Simulation summary

Within PBE, La2PbBr (space group R-3m) is found to have a cell volume per atom of 33.5 Å^3/atom. Within PBE, F4 Gd3 N2 Na1 (space group No. 12) is found to have a highest magnetic moment on any atom of 6.80 Bohr magnetons, a μ_0M of 0.00 T and an energy change from FM to the most stable non-FM ordering of -4.8 meV per magnetic atom. Cs3 I1 O3 Pt1 (space group No. 176) was studied in r2SCAN, where its magnetic moment equals 0.00 μB per atom. Within PBE, calcium manganese nitride (CaMnN2) (space group No. 166) is found to have a density of 4.70 g cm⁻³, an energy relative to competing phases of 102 meV per atom and a cohesive energy per atom of 4.69 eV atom⁻¹.